{"compound": "ZnSr2O2ClBr", "space_group": "I4mm", "method": "DFT (LDA)", "⟨ε∞⟩": 3.984, "direction-averaged n(0)": 1.996, "signed birefringence (nε − nω)": -0.003}
{"compound": "HfZr3O8", "space_group": "P1", "method": "r²SCAN+D3(BJ)", "⟨ε∞⟩": 4.777, "direction-averaged n(0)": 2.186}
{"compound": "In2YLaO6", "space_group": "Pmn2_1", "method": "DFT-r2SCAN", "⟨ε∞⟩": 4.357, "direction-averaged n(0)": 2.087}
{"compound": "AlGaBAs3", "space_group": "Imm2", "method": "PBEsol+D3(BJ)-ATM", "remark": "doubtful", "⟨ε∞⟩": 12.00, "direction-averaged n(0)": 3.464}